Computed values

We ran PBEsol on NaTlCaS2 [C2/m] and found that its computed minimum vertical band gap is 2.176 eV.
We ran r²SCAN on strontium tin telluride (Sr4SnTe5) [No. 166] and found that its computed minimum vertical band gap is 1.782 eV.
When NbTaSrBa3Se9 [No. 156] is calculated with HSE06, the computed minimum vertical band gap is 0.748 eV.
When ordered Ga0.2Al0.8P [No. 82] ((110) in-plane biaxial strain of +0.5%) is calculated with HSE06, the computed minimum vertical band gap is 2.730 eV.